With rev-vdW-DF2, we obtain for 1T-PtSe2 (P-3m1) (-3% biaxial strain in the (0001) plane, other dimensions held) (remark: without LO-TO splitting) a top optical phonon of 224 cm-1.

Calculations on La2LuScO6 (Pm) with PBE (remark: doubtful) yield a hole mass (harmonic mean over directions) of 2.165 m_e.

Calculations on MnRhCd2 (Fm-3m) (under 3 GPa pressure) with LDA (VWN) yield a net moment of 0.90 μB/atom.

Calculations on Sc4Ir7Co (C2/m) with MACE-MPA-0 (machine-learned potential) (remark: without LO-TO splitting) yield a top optical phonon of 254 cm-1.

With PBEsol, we obtain for cubic RbCdF3 (Pm-3m) a lattice constant a of 4.422 Å, a density of 4.895 g/cm³, a mean distance to the nearest neighbour of 2.394 Å, a shortest distance from Rb to its first shell of neighbours of 3.127 Å and a longest distance from Rb to its first shell of neighbours of 3.127 Å. Measurements on RbCdF3 (Pm-3m) find a = 4.398 Å (cubic perovskite, x-ray diffraction) and a density of 4.971 g/cm³ (perovskite (cubic), 298 K, X-ray).

Calculations on Cu2NiPbS4 (I-4) (uniaxial strain ε = -0.8% along [001]) with revTPSS yield a density of states within about 0.2 eV of the Fermi level of 0.623 states/eV per atom.

Calculations on MnSnTa2O8 (C2/m) (magnetic moments reversed on every other (001) plane) with PBEsol yield a density of 6.393 g/cm³ and a mean distance to the nearest neighbour of 1.879 Å. In the lab, MnSnTa2O8 (wodginite, C2/c) shows a density of 7.69 g/cm³ (single crystal, natural mineral).

Calculations on ordered CdS0.75Se0.25 (P3m1) with PET-OMAD-S (machine-learned potential) yield a volume of 25.6 Å³/atom.

Calculations on B2 NiGa (Pm-3m) with PBEsol yield a Poisson's ratio (Hill average) of 0.374.

With PBEsol, we obtain for PbMg3S4 (R3m) (under 3 GPa pressure) a lattice constant a of 3.964 Å, a lattice constant c of 41.79 Å, a density of 3.577 g/cm³, a mean distance to the nearest neighbour of 2.448 Å, a shortest distance from Mg to its first shell of neighbours of 2.400 Å and a longest distance from Mg to its first shell of neighbours of 2.436 Å.

With PBE, we obtain for SrIn2SbP (P63mc) (uniaxial strain ε = +0.5% along [0001]) a computed band gap of 0.23 eV.

With PBEsol, we obtain for rammelsbergite (NiAs2) (uniaxial strain ε = +1.2% along [010]) a lowest optical phonon at the zone centre (negative if imaginary) of 117.0 cm⁻¹.

With PBEsol, we obtain for Ag2PdSn (Pm) (uniaxial strain ε = -1% along [001]) a longest distance from Sn to its first shell of neighbours of 3.127 Å and a mean transverse strain of 0.374 %.

With RPBE, we obtain for PbTaGe2 (Pmm2) (remark: doubtful) a density of states within about 0.2 eV of the Fermi level of 0.412 states/eV per atom.

With PBE+U, we obtain for Sr2MnGaF9 (P21) a volume of 14.8 Å³/atom.

Calculations on elpasolite Rb2KScF6 (Fm-3m) with optB88-vdW yield a mean electron mass of 0.52 m_e.

Calculations on SrCaNbTiO6 (F-43m) with WC (remark: doubtful: it includes the strain energy of another functional's geometry) yield an energy of formation of -3.17 eV/atom.

With PBE, we obtain for ordered Sc0.75In0.25N (C2/m) (ε_biax = +2.25% in the (001) plane) a lowest optical phonon at the zone centre (negative if imaginary) of 107.8 cm⁻¹, a mean electronic relative permittivity of 9.775 and a long-wavelength refractive index (mean over directions) of 3.127.

Calculations on Re3B (Cmcm) (under 8 GPa pressure) with PBE yield a longest distance from Re to its first shell of neighbours of 2.234 Å and a change in volume of -2.051 %.

Calculations on WSe3 (P-421m) (ε_biax = +0.8% in the (001) plane) with MACE-MPA-0+D3(BJ) (machine-learned potential) (remark: doubtful: it relaxed to a cell whose proportions differ from the given one's by over 8%) yield an energy relative to the unstrained cell of 0.390 meV/atom and a mean in-plane stress, positive in tension of 0.255 GPa.

Calculations on NaHZr2O5 (Cm) with r2SCAN yield a mean electron mass of 1.27 m_e.

With LDA, we obtain for γ-Li3AsO4 (Pnma) a computed smallest direct gap of 4.168 eV.

Calculations on Ni3Ag3Sn2 (Pm) (ε_biax = +3.6% in the (001) plane) with WC yield a density of states within about 0.2 eV of the Fermi level of 0.441 states/eV per atom, an energy relative to the unstrained cell of 18.13 meV/atom and a mean in-plane stress, positive in tension of 4.672 GPa.

Calculations on ordered Sc0.5In0.125Al0.375N (C2/m) with PBE yield a bulk modulus of 200 GPa.